Calculated properties

With Boltzmann equation in the hybrid HSE06, with Sn's mass set to 47.9, we obtain for triclinic AgSnF<sub>6</sub> in P-1 (temperature: 300, mass of: Sn, mass: 47.9) (remark: without scattering by spins) an average κ<sub>L</sub> at 300 K (HSE06 BTE, one element's mass modified) of 1.75 W m-1 K-1, a lattice thermal conductivity along the most conductive direction at 300 K from the Boltzmann transport equation (HSE06, atomic mass of one element changed) of 2.45 W m-1 K-1, a smallest eigenvalue of κ<sub>lat</sub> (HSE06, phonon BTE, T = 300 K, one element's mass altered) of 0.89 W m-1 K-1, a HSE06 BTE anisotropy factor of κ<sub>lat</sub> (max/min over directions) at T = 300 K with the mass of one atomic species changed of 2.73, an average isotopically pure lattice thermal conductivity at 300 K (BTE, HSE06, atomic mass of one element changed) of 1.75 W m-1 K-1 and an a-axis lattice thermal conductivity at 300 K (BTE, HSE06, atomic mass of one element modified) of 1.90 W m-1 K-1.
Calculations on tetragonal Hf<sub>2</sub>Ge in I4/mcm with r²SCAN, for the best-conducting or the mean polarisation (remark: above a zero of ε1 at 2.13 eV that is too damped to count) yield a lowest plasmon energy ħω_p (highest-conductivity or averaged polarization) of 17.31 eV.
With r²SCAN+rVV10, we obtain for orthorhombic CsSn<sub>6</sub>Te<sub>8</sub> in Immm a cell volume per atom of 34 Å3/atom.
With revTPSS, we obtain for B2 ScIr a ρ of 12.07 g/cm³ and a density of states at the Fermi level of 0.20 per eV per atom.
With DFT (r2SCAN), we obtain for the (110) surface of PrAg2Si2 in I4/mmm a work function Φ of 3.9 eV.
With r²SCAN+U, we obtain for TiV(PO4)2 in C2/m a magnetic moment of 0.0 Bohr magnetons per atom.
Calculations on monoclinic HgCd<sub>2</sub>S<sub>3</sub> in Cc with hybrid DFT (HSE06) yield a theoretical E<sub>gap</sub> of 1.5 eV.
With DFT (r2SCAN), we obtain for tetragonal CuAlSiSe<sub>4</sub> in I-4 a ρ of 4.43 g/cm³, a decomposition energy (negative if stable) of 9 meV atom⁻¹ and a cohesive energy of 3.83 eV atom⁻¹. Measurements on CuAlSiSe4 (tetragonal) find a density of 4.23 g/cm³.
With DFT (r2SCAN), we obtain for monoclinic K<sub>2</sub>AsS<sub>3</sub> in C2/m a cell volume per atom of 31 Å3/atom.
Calculations on orthorhombic Ba<sub>2</sub>PrInTe<sub>5</sub> in Cmc2<sub>1</sub> with HSE06 with spin-orbit coupling where it matters, averaged at 300 K (remark: without spin-orbit coupling) yield an avg. m<sub>h</sub>* at the HSE06 level of 0.72 m_0.
With r²SCAN, from the Fermi surface, we obtain for tetragonal In<sub>4</sub>GeS<sub>3</sub> in I4/mmm an average plasma frequency of 4.91 eV.
Calculations on NaCr2Te4 in P2/m (gap: HSE06, wavelength: 248, period: 100, width: 30, height: 150) with an index that was given by hand (remark: with an index that was given by hand) yield a 248 nm extinction ratio as a wire-grid polarizer of 22.1 dB, a WGP transmission T (λ = 248 nm) of 44 %, a thin-film refractive index (n) at λ = 248 nm of 1.64 and a film extinction coefficient at 248 nm of 1.92.
With DFT (r2SCAN), we obtain for Pt3Se2 in R32 a cell volume per atom of 19 Å3/atom.
With Eliashberg theory (on r²SCAN's linear response, with PBEsol's spin-orbit correction), we obtain for monoclinic LiSn<sub>4</sub>Se<sub>5</sub> in C2/m (spin-orbit: if heavy) a r2SCAN superconducting coherence length in the clean limit, including any spin-orbit correction of 57 nm, a spread of the SC gap Δ(k) over the FS (r2SCAN, incl. any SOC correction) of 28 % and an electron–phonon coupling constant times mean square phonon energy (r2SCAN, including any spin–orbit correction) of 97 meV².
Calculations on monoclinic Cu<sub>2</sub>GeTe<sub>2</sub>Se in Cc (temperature: 300) with Boltzmann equation in the hybrid HSE06 (remark: k-mesh untested) yield a mean phonon thermal conductivity at 300 K from Boltzmann transport with the HSE06 hybrid functional of 3.43 W m-1 K-1, a smallest principal value of the HSE06 BTE lattice thermal conductivity tensor at 300 K of 3.32 W m-1 K-1 and a ratio of largest to smallest principal lattice thermal conductivity at 300 K from the phonon Boltzmann equation at the HSE06 level of 1.06.
With DFT (r2SCAN), we obtain for orthorhombic Fe<sub>5</sub>B<sub>2</sub> in Cmmm a cell volume per atom of 10 Å3/atom.